First-principles data

Task: estimate the r²SCAN result for Sn$_{3}$InRh$_{2}$Ca$_{2}$ in Cm, #8.
Answer: ω$_{p}$ 4.30 eV, rms band velocity at the Fermi level 6.31 ×10⁵ m/s, figure of merit ρ$_{0λ}$ 17.6 ×10⁻¹⁶ Ω m², minimum plasma frequency 3.72 eV, largest principal value of ω$_{p}$ 5.06 eV and ρ × λ (best axis) 13.5 ×10⁻¹⁶ Ω m²

Task: estimate the r2SCAN+U+rVV10 result for CuAgTl$_{2}$Br$_{6}$ in P2$_{1}$/c, #14.
Answer: ω$_{p}$ 1.73 eV, rms band velocity at the Fermi level 4.03 ×10⁵ m/s, figure of merit ρ$_{0λ}$ 68.4 ×10⁻¹⁶ Ω m², minimum plasma frequency 1.20 eV, largest principal value of ω$_{p}$ 1.95 eV and ρ × λ (best axis) 54.5 ×10⁻¹⁶ Ω m²

Q: What does r²SCAN give for Al$_{6}$PdY$_{2}$ in P-3m1, #164?
A: The ω$_{p}$ is 3.94 eV, the rms band velocity at the Fermi level is 5.33 ×10⁵ m/s, the figure of merit ρ$_{0λ}$ is 18.3 ×10⁻¹⁶ Ω m², the minimum plasma frequency is 3.72 eV, the largest principal value of ω$_{p}$ is 4.04 eV and the ρ × λ (best axis) is 18.1 ×10⁻¹⁶ Ω m².

Task: estimate the r²SCAN result for CuPdTi$_{2}$ in P4/mmm, #123.
Answer: ω$_{p}$ 5.14 eV, rms band velocity at the Fermi level 4.42 ×10⁵ m/s, figure of merit ρ$_{0λ}$ 8.62 ×10⁻¹⁶ Ω m², minimum plasma frequency 5.06 eV, largest principal value of ω$_{p}$ 5.30 eV and ρ × λ (best axis) 8.50 ×10⁻¹⁶ Ω m²